V2IrCo (space group R-3m) by DFT (r2SCAN) (remark: not the ground state) => N(E) within ~0.4 eV of E_F 1.017 states/eV per atom, spin polarisation in the vicinity of the Fermi level 22.68 %, max. atomic spin moment m_s 1.731 μB
Sb2As2Te3 (space group Pm), at a pressure of 1.5 GPa by OFR2 => N(E) within ~0.4 eV of E_F 0.183 states/eV per atom
LaYIr2Zn (space group Pmmn), at 6 GPa by DFT-PBEsol => N(E) within ~0.4 eV of E_F 0.572 states/eV per atom
GePb8C3 (space group P3m1), +1% equibiaxial strain in (0001) by hybrid DFT (HSE06) => N(E) within ~0.4 eV of E_F 0.332 states/eV per atom
In5Al3N4As4 (space group R3m), on the lattice of Ga5Al3N4As4 by WC => N(E) within ~0.4 eV of E_F 0.089 states/eV per atom
Co2PtNi9 (space group P4/mmm) by v2-sregTM => N(E) within ~0.4 eV of E_F 1.147 states/eV per atom, spin polarisation in the vicinity of the Fermi level -66.51 %, max. atomic spin moment m_s 1.780 μB
G-phase MnAl12, -0.75% equibiaxial strain in (001) by hybrid DFT (HSE06) => N(E) within ~0.4 eV of E_F 0.195 states/eV per atom
neptunium diboride (NpB2) (space group P6/mmm) by DFT (r2SCAN) => N(E) within ~0.4 eV of E_F 0.782 states/eV per atom, max. atomic spin moment m_s 2.937 μB
FeSnPb (space group Ima2), spins antiparallel between neighbouring (001) planes by HISS => N(E) within ~0.4 eV of E_F 0.353 states/eV per atom, max. atomic spin moment m_s 3.110 μB, energy difference E − E(FM start) 6.69 meV per Fe atom
V5B6 (space group Cmmm) by DFT (LDA) => N(E) within ~0.4 eV of E_F 0.379 states/eV per atom
CoPt2Ni3Si6 (space group P4mm), uniaxial strain ∥ [110]: -1% by LAK => N(E) within ~0.4 eV of E_F 0.230 states/eV per atom
Y3Sc2SiTe5 (space group C2/m), +0.8% biaxial strain in the (010) plane by DFT-PBEsol => N(E) within ~0.4 eV of E_F 0.298 states/eV per atom, E_strained − E_unstrained 1.560 meV atom⁻¹, mean in-plane stress σ_∥ (positive = tensile) 1.056 GPa